DFT results

Calculations on FSbSe2Sr (P4/nmm) with r²SCAN+rVV10 yield a density of 5.36 g/cm³, an energy above competing phases of -3 meV/atom, a cohesive energy of 4.10 eV/atom and a states at Fermi level of 0.01 per eV per atom.
With r²SCAN+U, we obtain for Li3MnNiO5 (C2) a density of 4.29 g/cm³ and an energy above competing phases of 29 meV/atom.
With r2SCAN, we obtain for perovskite MnO3Ti a density of 4.90 g/cm³, an energy above competing phases of 58 meV/atom and a cohesive energy of 6.06 eV/atom. Measurements on MnO3Ti (pyrophanite, ilmenite type, R-3) find a density of 4.605 g/cm³ (298 K, X-ray diffraction).
Calculations on CGeSm3 (Pm-3m) with r2SCAN yield a density of 7.37 g/cm³ and a states at Fermi level of 0.375 per eV per atom.
With r2SCAN, we obtain for GeHfSi (Cmcm) a density of 9.10 g/cm³, an energy above competing phases of 47 meV/atom, a cohesive energy of 5.52 eV/atom and a states at Fermi level of 0.20 per eV per atom.
With r2SCAN, we obtain for SrTl3 (Pm-3m) a density of 9.61 g/cm³, an energy above competing phases of 30 meV/atom, a cohesive energy of 2.32 eV/atom and a states at Fermi level of 0.55 per eV per atom.
With r2SCAN, we obtain for Ge3Sr5 (I4/mcm) a density of 4.14 g/cm³, a cohesive energy of 3.24 eV/atom and a states at Fermi level of 0.249 per eV per atom.
With vdW-DF-cx, we obtain for AuBr (P4_2/ncm) a density of 8.49 g/cm³ and an energy above competing phases of 41 meV/atom. When AuBr (tetragonal) is measured, the density is 8.2 g/cm³ (298 K).